Simulation summary

CaHf2Ni9 (space group R-3m) / r2SCAN / average Bader volume per Ca atom: 11.8 Å3 / average Bader volume per Hf atom: 13.7 Å3 / average Bader volume per Ni atom: 13.3 Å3
orthorhombic thorium selenite (space group #33) / r2SCAN / average Bader volume per Th atom: 17.4 Å3 / average Bader volume per Se atom: 15.4 Å3 / average Bader volume per O atom: 14.6 Å3